DFT results

wurtzite HgTe [P63mc], on the lattice of CdTe; DFT-PBE; ⟨dNN⟩: 2.870 Å; ⟨dNN⟩ (Hg site, 4-fold coordination): 2.871 Å
HfSiO4 [Cmmm]; DFT-PBEsol; crystal density: 7.414 g/cm3; ⟨dNN⟩: 1.848 Å; cell parameter a: 6.329 Å; lattice constant b: 6.502 Å; unit-cell edge length c: 2.945 Å; ⟨dNN⟩ (Hf site, 6-fold coordination): 2.049 Å [measured: HfSiO4 (tetragonal, I41/amd): density 7 g/cm³ (298 K)]
GaN, uniaxial strain ∥ [1-100]: +2%, transverse dimensions constant; Stillinger-Weber (force field); wavenumber of the lowest-lying optical phonon at the Brillouin zone centre (negative if imaginary): 170.9 cm-1
BN, sheet, uniaxial Δa/a0 = -1.2%, with a the shortest lattice vector; HSEsol (remark: doubtful: it includes the strain energy of another functional's geometry); strain energy per atom: -1.590 meV atom⁻¹